Calculated properties

CuSiF₆ in P1̄, #2; HSE; computed widest gap near the Fermi level: 4.799 eV; computed gap between filled and empty levels: 4.799 eV; largest spin moment on one atom: 0.876 μB